First-principles data

compound; space group; case; method; remark; result
MgAuGa; P-62m; neutral Au vacancy, site 1a at 0 0 0, Au-rich; r²SCAN; -; formation energy of the unrelaxed defect 1.71 eV
orthorhombic molybdenum nickel boride; -; (001)-oriented surface, outermost layer Mo, subsurface Mo and, on the other side, outermost layer NiB2, subsurface Mo; r²SCAN; -; "surface energy γ̄ (mean of top and bottom surfaces) 3.65 J/m2; average tensile surface stress (τ11 + τ22)/2 3.2 N/m"
monoclinic CdSnSbP; Cc, #9; vacant P site (Va_P); r2SCAN+rVV10 with HSE06 band edges; further charges may be stable; "unpaired electron count at charge 0 1; unpaired electron count at charge -1 0.00"
alpha-quartz SiO2; P3221; C on O's site next to interstitial H; PBE0; -; "E_bind (positive if bound) for C_O^0 + H_i^+ → (C_O–H_i)^+ 0.99 eV; E_bind (positive if bound) for C_O^- + H_i^+ → (C_O–H_i)^0 4.51 eV; E_bind (positive if bound) for C_O^0 + H_i^- → (C_O–H_i)^- 4.49 eV"
sinoite (disilicon dinitride oxide); -; Ti interstitial defect (Ti_i); DD-RSH-CAM; -; emission FWHM at 300 K for hole capture in charge state +1 0.65 eV
orthorhombic cadmium germanium nitride; Pna21, #33; (010)-oriented surface, outermost layer N, subsurface CdGe; r²SCAN; -; E_surf 1.7 J/m2
monoclinic yttrium monocarbide; C2/m, #12; -; r2SCAN+rVV10; -; "exfoliation energy (E_exf) 107.9 meV/Å²; energy per atom required to isolate a layer from the bulk 318 meV atom⁻¹; Fermi-level DOS of the isolated layer 0.51 per eV per atom; monolayer work function 3.88 eV; monolayer thickness between outermost atomic centers 3.11 Å"
Tb3CuSiSe7; P63; P on Si's site; r2SCAN with HSE06 band edges; -; emission FWHM at 300 K for hole capture in charge state 0 0.35 eV
BaCaO2; Pnma; (001) surface, ending in O over Ca; r²SCAN; -; surface relaxation Δz of the outer O atoms (relative to the slab center, outward positive) -0.45 Å
orthorhombic ZnInAlO4; Cmcm, #63; (010)-oriented surface, outermost layer 2 O, subsurface Zn, from the bulk band edges; r²SCAN; -; ionisation energy 7.8 eV
hexagonal MnNb3S6; P6322, #182; -; r²SCAN; -; formation energy -1.3 eV/atom
germanium dioxide; -; interstitial W diffusion, rutile, charge state +3, unpaired electrons: 1; r²SCAN; this method missed its lab check; [0 0 1] migration barrier 2.40 eV
orthorhombic InAl4S7; Pmn21, #31; (100)-oriented surface, outermost layer InS, subsurface AlS2, from the bulk band edges; HSE; -; CBM depth below vacuum 5.0 eV
tetragonal scheelite bismuth vanadate; I41/a, #88; Cl replacing O (Cl_O); r2SCAN with HSE06 band edges; -; emission FWHM at 300 K for hole capture in charge state 0 0.60 eV
hexagonal lanthanum oxide; P-3m1, #164; Zr–Ge defect pair (Zr_La–Ge_La); r²SCAN; "Ge_La–Zr_La(0) has rearranged away from the named sites; the host may rearrange around Ge_La–Zr_La(0)"; E_bind (positive if bound) for Ge_La^- + Zr_La^+ → (Ge_La–Zr_La)^0 0.50 eV
orthorhombic Cd2SnAs4; Pnma, #62; (101)-oriented surface, outermost layer Cd2As, subsurface As, from the bulk band edges; HSE; -; ionisation energy 4.7 eV